Computed values

| formula | symmetry | method | remark | V/N [A^3/atom] |
|---|---|---|---|---|
| VPd3Ni2SiGe2 | Pm | SevenNet-0 (machine-learned potential) | doubtful: it relaxed to a cell whose proportions differ from the given one's by over 8% | 13.8 |
| Cd2HgZnS4 | P3m1 | Stillinger-Weber (force field) | - | 23.5 |